Crystal  System  Method  Remark  Result
clean Cu(111)  In atom (bonded to 3 Cl, and to 3 Cu of the surface) of intact adsorbed InCl3, at a coverage of 1.14/nm²  RPBE ΔSCF on r2SCAN+rVV10 geometries  not checked against measurements; at best metastable, as a reacted form is lower  work-function-corrected In 3d5/2 binding energy shift vs. In with 3 bonded Cl neighbours in InCl3 vapour (Φ of the adsorbate-free surface added) -4.18 eV
hydroxylated bixbyite In2O3(111), with 3.4 bridging OH per nm²  surface In atom (bonded to 6 O; 1.7 Å below the adsorbate-free surface's top heavy atom) beside reacted acetylacetone (enol) (split into C5H7O2 (on In) and H (on O)), coverage 0.56 per nm²  r2SCAN ΔSCF on r2SCAN+rVV10 geometries  other products may be lower  XPS chemical shift of In 3d5/2 from the substrate component 0.29 eV; ΔBE_initial(In 3d5/2) vs. substrate peak 0.17 eV; final-state term of ΔE_B(In 3d5/2) relative to the substrate peak 0.12 eV
bare InP(110)  surface In atom (bonded to 3 P, and to In of the adsorbate; level with the adsorbate-free surface's top heavy atom) beside reacted InMe3 (split into C2H6In (on In and P) and CH3 (on P)), coverage 0.68 per nm²  HSE06 ΔSCF on r2SCAN+rVV10 geometries  its lab check passed, but had no case like this; other products may be lower  XPS chemical shift of In 3d5/2 from the substrate component -0.54 eV
hydroxylated α-Al2O3(0001) surface with 15.3 bridging OH groups per nm²  In atom (in CH3In; bonded to C, and to 3 O of the surface) of the adsorbed product of the step O-H* + O-InMe2* → (O)2InMe* + CH4 (earlier: InMe3 binds at O-H and loses Me as CH4), at a coverage of 0.73/nm²  PBEsol ΔSCF on r2SCAN+rVV10 geometries  not checked against measurements; the product may have lower forms  BE(In 3d5/2) − BE(In 3d5/2, In bonded to 3 C in gaseous InMe3) -1.95 eV
clean In0.5Ga0.5As(110)  surface In atom (bonded to 3 As, and to 2 F of the adsorbate; 2.4 Å below the adsorbate-free surface's top heavy atom) beside reacted ClF3 (split into Cl (on As and In), F (on Ga), F (on In) and F (on Ga and In)), at a coverage of 0.69/nm²  PBEsol ΔSCF on r2SCAN+rVV10 geometries  its lab check passed, but had no case like this; the alloy is an ordered stand-in; other products may be lower  XPS chemical shift of In 3d5/2 from the substrate component 0.15 eV
a-InGaZnO4 (6.9 OH/nm²)  In atom (in C5H8InO3; bonded to 3 O, and to 3 O of the surface) of the adsorbed product of the step O-In(acac)2* + H2O → O-In(OH)(acac)* + Hacac (earlier: In(acac)3 binds at O-H and loses acac as Hacac), at a coverage of 0.86/nm²  r2SCAN ΔSCF on r2SCAN+rVV10 geometries  not checked against measurements; one small patch, and a learned potential made the glass; the surface is metastable, as it has a lower form; the product may have lower forms  core-level In 3d5/2 binding-energy shift (relative to In bonded to 6 O in gaseous In(acac)3) -0.59 eV; initial-state part of the In 3d5/2 shift (relative to In bonded to 6 O in gaseous In(acac)3) 0.34 eV; final-state (screening) part of the In 3d5/2 shift (relative to In bonded to 6 O in gaseous In(acac)3) -0.93 eV
clean Co(0001)  In atom (in C2H6In; bonded to 2 C, and to 2 Co of the surface) of the adsorbed product of the step InMe3 → InMe2* + Me*, at a coverage of 1.19/nm²  RPBE ΔSCF on r2SCAN+rVV10 geometries  not checked against measurements; the product may have lower forms  work-function-corrected In 3d5/2 core-level shift relative to In bonded to 3 C in gaseous InMe3 (adsorbate-free surface Φ added) -2.01 eV